Simulation summary

We ran RPBE on GB diffusion of W in the Σ5 (210)[001] symmetric tilt GB of fcc Ir (remark: the same calculation in r2SCAN missed its lab check) and found that its migration barrier of the pair of substitutional W and a vacancy on Ir sites (along [001]) is 1.59 eV, its migration barrier of the pair of substitutional W and a vacancy on Ir sites (along [1-20]) is 1.81 eV, its migration barrier of the W interstitial or interstitialcy (along [001]) is 1.56 eV and its migration barrier of the W interstitial or interstitialcy (along [1-20]) is 1.86 eV.

We ran rev-vdW-DF2 on solid Re(C10H8N)(CO)3 (C10H8N has SMILES C1=C[N-]C(=C2C=CC=C2)C=C1) (4 formula units per primitive cell of the P21/c molecular crystal) and found that its mean Re-C bond length is 2.173 Å, its shortest intermolecular N-H contact is 2.54 Å, its shortest intermolecular O-H contact is 2.42 Å, its shortest intermolecular C-H contact is 2.73 Å and its shortest intermolecular Re-C contact is 4.29 Å.

We ran DFT (r2SCAN) on Sn-doped InSb (F-43m, 2.3×10²⁰ cm⁻³, 1.56% of In sites substituted) (ordered neutral dopants, r2SCAN+rVV10 lattice parameters of the pristine host, spin-orbit coupling neglected) (remark: not checked against measurements) and found that its band velocity relative to the undoped band's (corrected for the array's band folding, at the Fermi surface) is 1.01, its spectral weight kept by the unfolded band (at the Fermi surface) is 96 %, its share of the band on Sn (at the Fermi surface) is 2.8 % and its share of the band on the replaced atom before doping (at the Fermi surface) is 0.8 %.

When a Cr_i center in diamond-cubic Ge (at the measured lattice, charge +1, spin 5/2, about Td symmetry, nucleus: Ge with 4 Ge at 2.43 to 2.51 Å and 1 Cr at 2.58 Å, 2.58 Å from the atom with the most spin, mean of 4 alike) is calculated with PBEsol on HSE06 geometries, the net spin on the atom (in its Voronoi cell) is 0.074 electrons.

When an In atom (neighbours O at 2.04, 2.15, 2.17, 2.31 and 2.34 Å; nearest metal Ga at 3.39 Å; 1.57 Å from the defect) at an O vacancy (charge +2; the missing O was bonded to 2 In and 1 Ga; nearest metals In at 1.6 Å, Ga at 2.6 Å, In at 2.6 Å, Ga at 3.1 Å and Ga at 3.6 Å) in a-In-Ga-O (cation ratio In:Ga = 1:2) is calculated with LAK on r2SCAN geometries (remark: such values missed their lab check, which had only other elements; a learned potential made the glass; includes a lasting rearrangement of the glass), the quadrupole coupling C_Q of ¹¹⁵In is 241 MHz and the field-gradient asymmetry η is 0.11.

We ran ωB97X-D3(BJ) on the gas-phase reaction between IrH(CO)4 and atomic Cl yielding Ir(CO)4 and HCl by abstraction and found that its reaction entropy at 298 K and 1 bar is 21.0 J/(mol K) and its zero-point contribution to the reaction enthalpy is -4.9 kJ/mol.

We ran TASK on a Si vacancy near the interface of nitrided SiO2 on Si0.75Ge0.25(110) strained to Si (2.7 Å into Si0.75Ge0.25 from interface no. 1, site having 2 Ge and 2 Si atoms as bonding partners) (remark: one site in one model; a nearby site is lower; a lower state of another sort isn't counted; the defect moves or rebonds away from this site; includes a wider rearrangement of the stack; its rebonding leaves an atom further out short of a bond; the same calculation in HSE06 missed its lab check) and found that its effective correlation energy U (charge -1) is 0.16 eV.

We ran r2SCAN+rVV10 on an N atom (bonded to 2 C and W, and to Ti of the surface) of intact adsorbed W(NtBu)2(NMe2)2 on bare C54-TiSi2(001) (coverage 0.64 per nm²) (remark: the thin slab distorts; the surface is metastable, as it has a lower form; partly dissociated, with a bond stretched by over 18%; a bond of the surface opens) and found that its bond length N-C is 1.47 Å, its bond length N-W is 2.41 Å, its bond length N-Ti (to the surface) is 2.08 Å and its height above the adsorbate-free surface's top heavy atom is 2.2 Å.

When the intermediate in the aqueous cleavage of the Si-Si bond of SiH(SiH3)2-SiH3 (a cluster model of silicon) by HF2⁻ (4 further explicit waters, etchant at 1 mol/L, associative path; at this point: adduct) is calculated with ωB97M-V/SMD//B3LYP-D4, the Si-Si Wiberg bond order (bond to the leaving group) is 0.97, the intrinsic atomic orbital charge on the central Si is 0.33 e, the intrinsic atomic orbital charge on the leaving Si is 0.35 e and the Si-F Wiberg bond order (new bond) is 0.24.

We ran r2SCAN+rVV10 on anatase TiO2 with 1 Pb for Ti and 2 Ta for Ti in 16 formula units (lowest arrangement found, stress-free, space group P1, the ideal anatase cell's axes a ≤ b) (remark: this method missed its lab check; the cell is polar, so this may be a frozen ferroelectric's response) and found that its soft-mode frequency along a is 242 cm-1, its soft-mode frequency along b is 246 cm-1, its soft-mode frequency along c is 263 cm-1, its soft-mode share of the ionic permittivity along a is 0.12, its soft-mode share of the ionic permittivity along b is 0.32 and its soft-mode share of the ionic permittivity along c is 0.13.

When the S_N–Zr_Al center in 2H-AlN (charge 0, spin 1, about C3v symmetry, nucleus: N with 4 Al at 1.92 to 1.96 Å and 1 Zr at 2.46 Å, 2.46 Å from the atom with the most spin) is calculated with hybrid DFT (HSE06), the principal ¹⁴N hyperfine value (smallest in size) is -0.61 MHz, the principal ¹⁴N hyperfine value (middle in size) is -0.61 MHz, the principal ¹⁴N hyperfine value (largest in size) is -2.68 MHz and the core-polarization part of the isotropic ¹⁴N hyperfine coupling is -0.58 MHz.

We ran r2SCAN+rVV10 on HfO2:Y (Pca2₁, 12.5% cation-site substitution, 3.12% of O sites vacant for charge balance) (uniform switching with polar-spacer interchange, (001) film, ε_biax = 0%, one quasirandom Hf28Y4O62 cell) and found that its mean travel of the anions relative to the cations is 0.473 Å and its effective charge of an anion over its travel is -1.97 e.

When the aqueous conversion of [FeCl2(OH)(H2O)2]⁻ (trigonal bipyramidal, quintet) to [FeCl2(OH)]⁻ (trigonal planar, quintet) (mass-balanced with liquid-phase water) is calculated with PBE0-D3(BJ)/SMD//B3LYP-D4 with no outer waters (remark: not checked against measurements), the standard Gibbs energy change at 25 °C is -2.1 kJ/mol.

When the aqueous reaction H3PO4 + Sc(OH)2(NHScCl2(H2O))(H2O) → ScCl2(OP(O)(OH)2)(H2O) + Sc(OH)2(NH2)(H2O) (1 M undissociated species in pure water, implicit solvent only) is calculated with ωB97M-V/C-PCM//B3LYP-D4 (remark: checked against only a few measurements), the Gibbs energy of reaction at 25 °C is -72.0 kJ/mol.

When an O atom (bonded to 1 In and 2 Ga; 3.82 Å from the defect) at interstitial H (charge +1; as a hydroxyl; nearest metals Ga at 2.3 Å, Ga at 2.5 Å, In at 2.5 Å, Ga at 2.6 Å and Ga at 3.0 Å) in a-In-Ga-O (cation ratio In:Ga = 1:5) is calculated with DFT (r2SCAN) (remark: not checked against measurements; a learned potential made the glass; without the cell's charged background, about 0.2 eV higher per unit of positive charge; with the core hole its sign may differ), the initial-state O 1s binding-energy shift (relative to its element's mean in the defect-free film) is -0.07 eV and the initial-state O 1s binding-energy shift (relative to the same atom without the defect) is -0.06 eV.

When a Zn atom (bonded to 4 O and 1 H; to 4 O without the defect; 1.77 Å from the defect) at an O vacancy holding one H (charge -1; as H on metal; the missing O was bonded to 1 Ga and 3 Zn; nearest metals Ga at 1.7 Å, Zn at 1.8 Å, Zn at 2.3 Å, Zn at 2.6 Å and Zn at 3.1 Å) in a-Ga-Zn-O (cation ratio Ga:Zn = 1:5) is calculated with HSE06 on r2SCAN geometries (remark: such values missed their lab check; a learned potential made the glass; it may ionize in a larger cell; metals trap two of the electrons, and in HSE06 such forms are almost never as stable as charge +1; the sign means little, as η is near 1), the quadrupole coupling C_Q of ⁶⁷Zn is -24.3 MHz.

When HfO2 in the antipolar Pbca structure, dual-substituted on the cation sublattice with 6.25% Al and 6.25% Ta (Hf28Al2Ta2O64 SQS supercell, one configuration, matched to the polar phase's (001) plane at +2% biaxial strain, own lowest-energy orientation) is calculated with r2SCAN+rVV10, the mean Bader charge of Al is 2.59 e, the mean Bader charge of Hf is 2.73 e, the mean Bader charge of Ta is 3.04 e and the mean Bader charge of O is -1.37 e.

When a surface O atom (bonded to H and Si, and to In of the adsorbate; level with the adsorbate-free surface's top heavy atom) beside the adsorbed product of the step O-InEt2* + O3 → O-InEt(OOOEt)* (earlier: InEt3 binds at O-H and loses Et as C2H6) on α-cristobalite SiO2(101) slab with single (Q3) silanols at a coverage of 4.9 nm⁻² (coverage 0.61 × 10¹⁴ cm⁻²) is calculated with PBEsol ΔSCF on r2SCAN+rVV10 geometries (remark: its lab check passed, but had no case like this; the product may have lower forms), the core-level O 1s binding energy (from the vacuum level of the adsorbate-free surface, calibrated to one measured line) is 539.17 eV and the core-level O 1s binding-energy shift (relative to the substrate's own line) is 1.23 eV.

We ran r2SCAN with HSE06 band edges on a Pt_i center in GeSi3 (space group #115) (alloy with ordered site occupancies, growth conditions best suited to forming the defect, μ_Pt − μ_Pt(elemental) = -1.38 eV) (remark: a lower state may be missing; the defect may not keep this charge in a larger cell; not checked against measurements) and found that its formation energy with Fermi level at valence band top (charge -1) is 3.94 eV.

We ran rev-vdW-DF2//r2SCAN+rVV10 on the removal of one surface atom as Ru(g) on F-covered Ru(10-10) at a coverage of 13.1 F atoms/nm², starting from the clean surface (surface unit cell of 0.92 nm²) (remark: not checked against measurements; an upper bound; r2SCAN+rVV10's magnetism here may be an artefact) and found that its removal energy (at the easiest site found, with any ligands taken from the surface) is 6.79 eV.

We ran HSE06 (partly with r2SCAN force constants) + T-matrix and Boltzmann transport on an As_i center in wurtzite GaN (charge state +3, free-carrier scattering neglected, defect concentration 1 × 10²⁰ cm⁻³) (remark: the same calculation in r2SCAN missed its lab check on dopants that give free carriers; the defect's scattering is probably a little low) and found that its lattice thermal conductivity at 300 K (perpendicular to c) is 89.0 W/(m K) and its lattice thermal conductivity at 300 K (along c) is 76.8 W/(m K).

We ran HSE06 on r2SCAN geometries on a Zn atom (bonded to 4 O; 3.02 Å from the defect) at interstitial H (charge +1; as a hydroxyl; nearest metals Zn at 2.5 Å, Ga at 2.7 Å, In at 2.8 Å, Zn at 3.0 Å and Zn at 3.1 Å) in a-InGaZnO (In:Ga:Zn = 1:3:6) (remark: such values missed their lab check; a learned potential made the glass; the sign means little, as η is near 1) and found that its quadrupole coupling C_Q of ⁶⁷Zn is -15.0 MHz.

We ran DD-RSH-CAM on Sr on Si's site in Si2CN4 (space group Aea2) and found that its zero phonon line (electron capture at charge -1) is 4.55 eV, its relaxation energy (electron capture at charge -1) is 1.25 eV, its mean phonon energy (electron capture at charge -1) is 100 meV, its classical barrier to nonradiative capture (electron capture at charge -1) is 2.19 eV, its emission peak if radiative (electron capture at charge -1) is 3.30 eV and its emission width at 300 K (electron capture at charge -1) is 0.85 eV.

We ran binary-encounter-Bethe (BEB) theory on G0W0 levels//ωB97X-D3(BJ) on gaseous Ir(hfac)(C2H4)2 (name: bis(ethylene)(hexafluoroacetylacetonato)iridium) (remark: not checked against measurements) and found that its electron-impact ionization rate coefficient (Maxwellian electrons, kT = 2 eV) is 1.1e-15 m³/s, its electron-impact ionization rate coefficient (Maxwellian electrons, kT = 3 eV) is 7.5e-15 m³/s, its electron-impact ionization rate coefficient (Maxwellian electrons, kT = 5 eV) is 4.5e-14 m³/s and its electron-impact ionization rate coefficient (Maxwellian electrons, kT = 10 eV) is 2.3e-13 m³/s.